DFT results

| Crystal | Symmetry | Theory | Remark | net magnetization [μB per atom] |
|---|---|---|---|---|
| hexagonal Cr₃O₈Zn₂ | P6₃mc, No. 186 | hybrid DFT (HSE06) | the magnetic order is undecided | 0.5 |